We ran r2SCANh on LT-zirconium molybdate and found that its formation energy per atom is -2.51 eV/atom. When orthorhombic Y3GaS6 in Cmc21, orthorhombic is calculated with Boltzmann equation in r2SCAN, the coherence fraction κC/(κP + κC) at room temperature from r2SCAN BTE calculations is 7.00 %, the lattice thermal conductivity anisotropy ratio κ_max/κ_min at room temperature (BTE, r2SCAN) is 1.48, the 300 K lattice thermal conductivity (LTC) in the lowest-κ direction from r2SCAN Boltzmann transport calculations is 2.72 W/m-K, the average relative linewidth ⟨Γ/ω⟩ at room temperature from the r2SCAN phonon Boltzmann equation is 1.50 % and the BTE-calculated mean phonon thermal conductivity κph at room temperature using the r²SCAN functional is 3.49 W/m-K. We ran r2SCAN+rVV10 on the (11-1) surface of triclinic HgIn6Te4 in P-1, triclinic and found that its surface energy is 0.38 J m-2. When trigonal InGeSe3 in P-31m, trigonal is calculated with PBEsol, with HSE06's band energies, the acoustic-phonon resistivity share ρac/ρ for electrons (nearest 5%) is 15 %, the electron transport relaxation time τe is 42 fs, the electron mobility along the highest-mobility axis (full matrix elements) is 510 cm²/(V s), the absolute value of the Seebeck coefficient S at n = 10¹⁸ cm⁻³ (n-type, same model) is 250 μV/K, the electron density-of-states effective mass (HSE06) is 0.16 mₑ and the ab-plane electron mobility μe for tetragonal, trigonal or hexagonal symmetry is 510 cm²/(V s). When the (100) surface of orthorhombic Cd2ZnSe3 in Imm2, orthorhombic is calculated with r²SCAN, the surface energy is 0.37 J m-2. We ran r2SCAN+rVV10 on orthorhombic PrSmS3 in Pnma, orthorhombic and found that its volume per atom is 23.4 Å³/atom. When orthorhombic HgGeN2 in Pna21, orthorhombic is calculated with r2SCANh, the formation energy per atom is 0.29 eV/atom. We ran r²SCAN on the (110) surface of CsCl-type CsAu in Pm-3m and found that its valence band maximum below the vacuum level is 3.84 eV. As measured, CsAu (Pm-3m) has an ionisation energy of 4 eV (photoemission threshold). We ran r²SCAN on Zr5Al3C in P63/mcm and found that its density ρ is 5.41 g/cm^3, its E_compound − E_competing phases is 61 meV atom⁻¹, its cohesive energy of the solid is 5.77 eV/atom and its D(EF) is 0.67 per eV per atom. We ran r²SCAN on tetragonal Li2SrSiO4 (lithium strontium orthosilicate) in I-42m, tetragonal and found that its density ρ is 3.62 g/cm^3, its E_compound − E_competing phases is 10 meV atom⁻¹ and its cohesive energy of the solid is 5.51 eV/atom. When trigonal Nd3Ga3Al2SnO14 in P321, trigonal is calculated with r²SCAN (remark: 4f levels left out), the calculated VBM–CBM gap is 4.39 eV. We ran r2SCANh on monoclinic CuGaTeSe in Cc, monoclinic and found that its volume per atom is 24.4 Å³/atom. When trigonal AlGeTe3 in P-31m, trigonal (bands: r2scan, direction: fastest, kelvin: 300, field: 100, length: 50) is calculated with Monte Carlo on r2SCAN's valleys, the μe along the field (Monte Carlo) is 160 cm²/(V s). When LaTi2O5 in Pmmn is calculated with r²SCAN, the formation energy per atom is -3.44 eV/atom. We ran r2SCAN+DMFT at 600 K with a fixed double counting on Co2NbSn in Fm-3m (double counting: fixed, bands: r2scan, kelvin: 600, wavelength: 5000) and found that its Eg from paramagnetic DMFT optics is 0.0 eV, its DMFT reflectance at 5000 nm is 81 %, its α_DMFT(λ = 5000 nm) is 22.0 per μm, its optical spectral weight ratio SW_DMFT/SW_band (0.5 eV cutoff) is 79 %, its solar absorptance αs of a planar surface (DMFT) is 42.4 % and its visible light transmittance of a 10 nm metal film (DMFT) is 13 %. We ran r²SCAN on tetragonal Ti8ON4 in P-4m2, tetragonal and found that its density ρ is 5.05 g/cm^3, its E_compound − E_competing phases is 53 meV atom⁻¹, its cohesive energy of the solid is 6.27 eV/atom and its D(EF) is 0.60 per eV per atom. We ran Boltzmann equation in the hybrid HSE06 on rhombohedral Ca4PdO6 in R-3c, rhombohedral and found that its relative weight of the Wigner coherence term in κ_lat at room temperature (BTE with the HSE06 hybrid functional) is 15.48 %, its lattice thermal conductivity anisotropy ratio κ_max/κ_min at room temperature (BTE, HSE06) is 1.58, its lowest principal lattice thermal conductivity κ_lat at room temperature with the HSE06 hybrid functional is 3.17 W/m-K, its mean frequency-normalised phonon linewidth at room temperature from HSE06 Boltzmann transport is 2.23 % and its direction-averaged lattice thermal conductivity κ_lat at room temperature from the HSE06 phonon BTE is 3.79 W/m-K. When tetragonal Mg2MnF6 in P42/mnm, tetragonal is calculated with r2SCAN+U, with HSE06's ε∞, the ω_max(Γ) with LO–TO splitting is 586 cm^-1 and the static birefringence Δn(0) is 0.19. We ran r²SCAN on orthorhombic CaCu6In6 in Immm, orthorhombic and found that its formation energy per atom is -0.16 eV/atom. When trigonal Fe2Co3Ge in P-3m1, trigonal is calculated with r²SCAN, the density ρ is 8.61 g/cm^3, the E_compound − E_competing phases is 5 meV atom⁻¹, the cohesive energy of the solid is 4.77 eV/atom and the D(EF) is 0.17 per eV per atom. When Sc4Ni3Al16 in P4/mmm is calculated with r²SCAN, the ratio of the second-largest to the largest principal plasma energy is 1, the solar absorptivity of a planar surface is 42 %, the T_vis (daylight, 10 nm thick film) is 16 %, the −Re(ε)/Im(ε) at a wavelength of 633 nm is 0.00, the reflectance at 633 nm is 54 % and the 633 nm reflectivity contrast between light polarizations is 1 points. When Ti2Ag in I4/mmm is calculated with r2SCAN, from the Fermi surface, the ⟨ωp⟩ is 3.97 eV. When orthorhombic CaTi2SnO6 in Amm2, orthorhombic is calculated with r2SCANh (remark: without LO-TO splitting), the ω_max(Γ) is 854 cm^-1. When the (312) surface of tetragonal Hf2Si (dihafnium silicide) in I4/mcm, tetragonal is calculated with r2SCAN+rVV10, the surface energy is 2.59 J m-2. We ran r²SCAN on the (023) surface of Rb5O2F in Cmcm (remark: perhaps lowered by a distortion) and found that its surface energy is 0.21 J m-2. When orthorhombic Ti5FeCo6 in Immm, orthorhombic is calculated with r²SCAN, the density ρ is 6.90 g/cm^3, the E_compound − E_competing phases is 14 meV atom⁻¹, the cohesive energy of the solid is 5.07 eV/atom and the D(EF) is 0.49 per eV per atom. We ran phonons at Γ and the response to a field (r2SCAN) on defect chalcopyrite HgGa2S4 in I-4 and found that its static permittivity entered in the AMSET transport calculation is 11.2 and its effective energy of the polar optical phonons is 24 meV. When the (0001) surface of rhombohedral ScCrO3 (scandium chromite) in R3c, rhombohedral is calculated with r²SCAN (remark: may be polar), the surface energy is 1.82 J m-2. We ran r2SCAN with the coupling to phonons on cubic Zr3AlC4 in Pm-3m, cubic and found that its r2SCAN electronic specific heat coefficient γ, including any spin-orbit correction is 11.06 mJ/(mol K²). When orthorhombic BaMg2O3 in Immm, orthorhombic is calculated with Boltzmann equation in r2SCAN, the coherence fraction κC/(κP + κC) at room temperature from r2SCAN BTE calculations is 4.06 %, the lattice thermal conductivity anisotropy ratio κ_max/κ_min at room temperature (BTE, r2SCAN) is 1.41, the 300 K lattice thermal conductivity (LTC) in the lowest-κ direction from r2SCAN Boltzmann transport calculations is 7.90 W/m-K, the average relative linewidth ⟨Γ/ω⟩ at room temperature from the r2SCAN phonon Boltzmann equation is 1.84 % and the average lattice thermal conductivity at room temperature (r2SCAN) is 9.53 W/m-K. When tetragonal Li2ZnSiTe4 in I-42m, tetragonal is calculated with Boltzmann equation in r2SCAN, the coherence fraction κC/(κP + κC) at room temperature from r2SCAN BTE calculations is 1.22 %, the lattice thermal conductivity anisotropy ratio κ_max/κ_min at room temperature (BTE, r2SCAN) is 2.13, the 300 K lattice thermal conductivity (LTC) in the lowest-κ direction from r2SCAN Boltzmann transport calculations is 3.26 W/m-K, the average relative linewidth ⟨Γ/ω⟩ at room temperature from the r2SCAN phonon Boltzmann equation is 1.07 % and the average lattice thermal conductivity at room temperature (r2SCAN) is 5.71 W/m-K. When the (001) surface of Ag4TeS5 in I4/m is calculated with r²SCAN, the surface energy is 0.34 J m-2.